[RPBE//rev-vdW-DF2] the reaction SiCl3CH3* → CH3* + SiCl3* on Si-terminated ZrSi2(021) (axes c < a < b) (remark: not checked against measurements): reaction energy (each species adsorbed separately) = -0.53 eV
[r²SCAN+rVV10] a-SiO2 (4.1 OH/nm²), reaction O-[C5H13O2Si]* + MoF6 → O-MoF5* + [C5H13O2Si]F at a full inhibitor layer of trimethoxy(propyl)silane (bound by Si(nPr)(OMe)3 + H* → SiC5H13O2* + CH4O; 2.8 per nm²), less one molecule per cell,, 1.45 nm² of surface per supercell (remark: not checked against measurements; one patch of a glass that a learned potential made; the separated products may be too high; the slab has a lower form): reaction energy (from the separated reactants to the separated products) = 0.00 eV